Computed values

| formula | theory | total dipole moment [D] |
|---|---|---|
| gaseous VO((CH3)3CNH)Cl2 | ωB97X-D3(BJ) | 4.92 |